First-principles data

The reaction Si4H10(g) → Si2H5* + Si2H5* (dissociative adsorption; Si2H5 goes to the Si rest atom and Si2H5 to the Si adatom) at an adatom and the nearest rest atom (bare Si and bare Si) on clean Si(111)-2×2 with adatoms (1.54 nm² cell) was studied in r2SCAN+rVV10, where its length of the new Si-Si bond in the product (shorter of two) equals 2.35 Å and its length of the new Si-Si bond in the product (longer of two) equals 2.35 Å.